Simulation summary

r2SCAN run on Pb2GaNbO6 (#225) (remark: doubtful) finished: CBM effective mass = 0.62 m_e
optB88-vdW run on C5H4Br2OS2 (#15) finished: CBM effective mass = 2.43 m_e
LDA run on paraelectric thiourea (CH4N2S) finished: CBM effective mass = 1.37 m_e
LAK run on LaYAl2O6 (#44) finished: CBM effective mass = 0.77 m_e
EV93 run on MgAlInHfO6 (R3) finished: CBM effective mass = 0.43 m_e
PBEsol run on CsB3S5 (#1), +1.5% axial strain in the [100] direction finished: CBM effective mass = 1.08 m_e
r2SCAN run on Rb3RhH6 (Fm-3m) finished: CBM effective mass = 0.55 m_e
PBEsol run on H6VO3F3 (#160), under 6 GPa pressure (remark: doubtful: the gap is so narrow that the bands may be inverted) finished: CBM effective mass = 6.37 m_e
HSE06+D3 run on SiSSe (#46) finished: CBM effective mass = 0.87 m_e
AK13 run on BaAl2O4 (P6322), +1.2% uniaxial strain along [0001] (remark: doubtful) finished: CBM effective mass = 1.75 m_e
PBEsol run on InGa4N5 (Cm), at 6 GPa finished: CBM effective mass = 0.13 m_e
rVV10 run on Ge2HCl5 (P21/c) finished: CBM effective mass = 1.22 m_e
LDA run on Li3AuS2 (#155) finished: CBM effective mass = 0.64 m_e
r2SCAN run on RbYBiH (R3m), on the lattice of RbInBiH (remark: doubtful) finished: CBM effective mass = 1.71 m_e
HSE06+D3 run on C4Cl3CoO4Si (#146), under 1.5 GPa pressure finished: CBM effective mass = 4.43 m_e
rev-vdW-DF2 run on SnSbF5 (#1) (remark: doubtful) finished: CBM effective mass = 1.41 m_e